Computed values

At the hybrid DFT (HSE06) level, Li2GaAlS4 [I-4] shows a computed minimum direct band gap of 4.59 eV, a ρ of 2.48 g/cm^3 and an energy above the convex hull of competing phases of 2 meV/atom.